With r²SCAN+D3(BJ), we obtain for C7H6N4Se3 (P-1) a hole effective mass (harmonic mean over directions) of 3.354 m_0. Calculations on ZnCdSbN3 (Cm) with r²SCAN-L (remark: doubtful: the gap is so narrow that the bands may be crossed or inverted) yield a calculated minimum direct energy gap of 0.096 eV.